Simulation summary

bare Ni(111), ordered monolayer of the thiol C6HF5S (R-SH → RS* + ½ H2, R = pentafluorophenyl), 3.21 molecules per nm², 2 per cell / rev-vdW-DF2 (remark: this kind of calculation missed its lab check) / monolayer height, measured from the uncoated surface's highest atom to the molecules' highest atom with H omitted 5.8 Å
the aqueous cleavage of the Sn-O bond of Sn(OH)F2-OSn(OH)3 (a cluster model of SnO2) by H2O2 (keeping its O-O bond), 3 further explicit waters, etchant at 1 mol/L, a path on which the metal first binds the new group / PBE0-D3(BJ)/SMD//B3LYP-D4 (remark: this method missed its lab check; the change with temperature is unreliable; rough, as its top isn't a saddle; the metal has fewer neighbors than in many solids, so may react far more easily than its film; the metal may hold too few waters; ωB97M-V's barriers on metals are below measured ones; forms with a further bridge, which can be much lower, were left out) / log10 of the reaction rate per bond in 1/s from the Eyring equation at 80 °C with 1 M etchant 4.6
NH<sub>2</sub>/NH-terminated β-Si<sub>3</sub>N<sub>4</sub>(0001) (6.0 NH<sub>2</sub> nm⁻², 6.0 NH nm⁻²), band of the scissor of NH2 bonded to Hf and Si (mixed with the scissor of NH2 bonded to Hf; scissor of NH2 bonded to Si; 2 modes per cell) at the reacting site before the step N-H* + N-Hf(NH2)3* → (N)2Hf(NH2)2* + NH3 (earlier: HfCl4 binds at N-H and loses Cl as HCl, then NH3 replaces the grafted group's Cl with NH2, releasing HCl (three times)), cell area 1.5 nm² / PBEsol (remark: such values missed their lab check in r2SCAN+rVV10) / harmonic vibrational frequency (intensity-weighted average) 1507 cm^-1
Ir (space group Fm-3m), free-standing 5.12 nm thick (111) film, 23-atomic-layer film with current flowing along [10-1] at 300 K / PBEsol on rescaled r²SCAN geometries (remark: not checked against measurements) / width-normalised ballistic conductance for a chemical potential shift of -0.2 eV 117 G₀/nm / width-normalised ballistic conductance for a chemical potential shift of -0.1 eV 115 G₀/nm / width-normalised ballistic conductance for a chemical potential shift of +0.1 eV 114 G₀/nm / width-normalised ballistic conductance for a chemical potential shift of +0.2 eV 114 G₀/nm
one Sr atom on free-standing monolayer 1H-MoTe2 with one Te vacancy in the upper face / rev-vdW-DF2 on r²SCAN+rVV10 geometries (remark: the same calculation in r2SCAN+rVV10 missed its lab check) / −ΔE<sub>ads</sub> at the most stable site, relative to the free atom 3.32 eV / transition-state energy for penetration relative to the free atom 1.33 eV / energy at the most stable site relative to an adatom on the pristine sheet -2.39 eV / energy at the top of the pass-through path measured from the adatom state on the pristine monolayer 2.26 eV
monoclinic ZrO<sub>2</sub>, F-Cl pair (F<sub>O</sub>–Cl<sub>O</sub>), charge -1, spin 1/2, on the O site with 3 Zr at a mean 2.09 Å and the O site with 3 Zr at a mean 2.09 Å, about C1 symmetry, nucleus: Zr with 6 O at 2.09 to 2.37 Å and 1 Cl at 2.49 Å, with the most spin / r²SCAN on HSE06 geometries (remark: hardly checked against measurements for such a metal; this charge is never the stable one; the orbital term is left out, and may be large; the isotropic part lacks core polarization; in a test radical the isotropic part was over 25% off the all-electron value) / ⁹¹Zr anisotropic hyperfine coupling constant b (A∥ = a + 2b) -8.82 MHz
aqueous-phase [MoO(C<sub>3</sub>H<sub>2</sub>O<sub>4</sub>)(H<sub>2</sub>O)<sub>3</sub>], distorted octahedral, singlet, ligand bound by 2 carboxyl O; ligand, in any protonation state: malonate / ωB97M-V/SMD//B3LYP-D4 with no outer waters / highest occupied orbital eigenvalue ε<sub>H</sub> -7.773 eV / ε<sub>LUMO</sub> (orbital may be diffuse) 0.564 eV / implicit solvation energy -271.2 kJ/mol / dipole moment 21.59 D
Si<sub>3</sub>H<sub>8</sub>(ads) → SiH<sub>3</sub>SiH<sub>2</sub>SiH<sub>2</sub>(ads) + H(ads) on TiSi<sub>2</sub>(111) (C54 phase, Si termination, Br precoverage 8.8 nm⁻²), surface cell area 1.36 nm² / harmonic transition-state theory on r²SCAN+rVV10//rev-vdW-DF2 (remark: the same calculation in rev-vdW-DF2 missed its lab check on clean surfaces' barriers; the layer has a lower arrangement that the search missed; the surface itself rearranges; counts from the reactant's rearranged layer; the top may be too high, as its layer is in a higher form than the reactant's; the search may have missed a lower arrangement of the layer; may include a further rebuilding of the surface; the layer is metastable) / log10 of the probability of reaction per impinging gas molecule at 300 °C, provided the layer does not block it -22.3
isolated Fe adatom at the A-type step (square microfacet) of Ru(0001) / r²SCAN+rVV10 (remark: this method missed its lab check on metal adatoms; the slab's magnetism may be an artefact) / E<sub>ads</sub>(step foot) relative to the gas-phase atom (negative = exothermic) -5.178 eV
Ca-substituted ZnO in the layered hexagonal phase, kept flat, with Ca at 41.7% cation-site occupancy, zero pressure, one Zn<sub>28</sub>Ca<sub>20</sub>O<sub>48</sub> SQS / r²SCAN+rVV10 / Zn effective coordination number 4.1 / mean bond distance of Zn to its bonded neighbours 2.036 Å / Ca effective coordination number 4.8 / mean bond distance of Ca to its bonded neighbours 2.255 Å / O effective coordination number 4.1 / mean bond distance of O to its bonded neighbours 2.110 Å
rs-ZnO with 4.17 cation% Li and 4.17 cation% Y, zero pressure, one Zn<sub>44</sub>Li<sub>2</sub>Y<sub>2</sub>O<sub>48</sub> SQS / HSE06 on r²SCAN+rVV10 geometries (remark: this method missed its lab check) / computed electronic band gap (counting any defect levels) 3.0 eV
amorphous 10:1:1 indium-gallium-zinc oxide, Ga atom (with a share of the trapped electrons; neighbours O at 1.82, 1.85 and 1.88 Å; nearest metal In at 2.69 Å; 4.02 Å from the defect) at interstitial H (charge -1; as a hydroxyl; nearest metals In at 2.6 Å, In at 2.6 Å, In at 2.8 Å, In at 2.9 Å and Zn at 2.9 Å) / r2SCAN (remark: not checked against measurements; a learned potential made the glass; metals trap two of the electrons, and in HSE06 such forms are almost never as stable as charge +1; includes a lasting rearrangement of the glass; without the cell's charged background, about 0.2 eV higher per unit of positive charge; with the core hole its sign may differ) / initial-state Ga 1s core-level binding energy shift relative to the Ga average in the defect-free film 0.11 eV / initial-state ΔBE(Ga 1s) vs. the same atom without the defect 0.39 eV
GaN, Li-Li pair (Li<sub>i</sub>–Li<sub>Ga</sub>), charge 0, spin 1/2, about Cs symmetry, nucleus: Ga with 4 N at 1.94 to 1.95 Å, 4.36 Å from the atom with the most spin, mean of 2 alike / HSE06 (remark: the isotropic part lacks core polarization) / ⁶⁹Ga isotropic hyperfine coupling -10.3 MHz / ⁶⁹Ga anisotropic hyperfine parameter b (A∥ = a + 2b) 1.01 MHz
loss of one Cl atom from adsorbed SiCl<sub>4</sub> to the Si/Ti-terminated Ti<sub>5</sub>Si<sub>3</sub>(0001) surface, leaving SiCl<sub>3</sub>* and Cl* / rev-vdW-DF2 (remark: the program warned about an electronic state; the barrier may be too low, as DFT didn't follow the whole path) / r(Cl···Si) of the scissile bond in the transition structure 2.79 Å / ν<sub>imag</sub> of the transition state (magnitude, slab frozen) 22 cm^-1 / net Bader charge of the adsorbate at the transition state -1.28 e / ZPE difference between transition state and initial state 0.00 eV
unsupported 5-cation-layer HfO<sub>2</sub> (101) slab cleaved from the tetragonal P42/nmc phase, indexed with a = 3.6 Å, b = 3.6 Å, c = 5.2 Å, coverage of 4 H<sub>2</sub>O per 45 Å² on each surface / PBEsol on r²SCAN+rVV10 geometries (remark: the same calculation in r2SCAN+rVV10 missed its lab check; the bare film is only metastable; it may have no barrier to the lower form; only metastable) / adsorption energy per H<sub>2</sub>O relative to the bare film (negative if favorable) -1.192 eV
Al<sub>2</sub>O<sub>3</sub>(0001) (α phase, clean surface), Cl atom (bonded to Al of the surface) of intact adsorbed SiH3Cl, adsorption density 0.73 nm⁻² / r²SCAN on r²SCAN+rVV10 geometries (remark: partly dissociated, with a bond stretched by over 18%; at best metastable, as a reacted form is lower; a bond of the surface opens) / ground-state QTAIM charge of Cl -0.78 e / final-state Bader charge of Cl, including the core-hole charge 0.00 e / screening electrons gained by the adsorbate with the core hole (Bader count, which overstates charge transfer) 0.16